Computed values

Q: What does rVV10 give for triclinic CH3F2NOS (space group P-1) (+2% biaxial strain in the (100) plane, other dimensions held)?
A: The energy relative to the unstrained cell is 0.670 meV/atom and the mean in-plane stress, positive in tension is 0.446 GPa.

Task: estimate the PBEsol result for ScZn3AlO6 (space group R3m) (-1.5% biaxial strain in the (11-20) plane).
Answer: energy relative to the unstrained cell 4.504 meV/atom and mean in-plane stress, positive in tension -3.855 GPa

Q: What does PET-OMat-S (machine-learned potential) give for Y4SeO2 (space group R-3m) (+0.5% biaxial strain in the (11-20) plane)?
A: The energy relative to the unstrained cell is 0.528 meV/atom and the mean in-plane stress, positive in tension is 0.826 GPa.

Task: estimate the SevenNet-0 (machine-learned potential) result for tetragonal Al3Co2Fe2Si (space group P4/mmm) (+2% uniaxial strain along [001], other dimensions held).
Answer: energy relative to the unstrained cell 3.830 meV/atom and uniaxial stress, positive in tension 5.249 GPa

Task: estimate the MACE-MPA-0 (machine-learned potential) result for C11b molybdenum digermanide (+1.6% uniaxial strain along [110]).
Answer: energy relative to the unstrained cell 3.811 meV/atom and uniaxial stress, positive in tension 4.703 GPa

Task: estimate the PBEsol result for trigonal GaBP2 (space group P3m1) (-0.8% biaxial strain in the (11-20) plane).
Answer: energy relative to the unstrained cell 1.458 meV/atom and mean in-plane stress, positive in tension -1.991 GPa

Q: What does r²SCAN give for tetragonal GaZn3Au4Ca2 (space group P-4m2) (-3% uniaxial strain along [110])?
A: The energy relative to the unstrained cell is 3.183 meV/atom and the uniaxial stress, positive in tension is -1.705 GPa.

Task: estimate the rVV10 result for COS (space group R3m) (+1% biaxial strain in the (10-10) plane).
Answer: energy relative to the unstrained cell 0.283 meV/atom and mean in-plane stress, positive in tension 0.218 GPa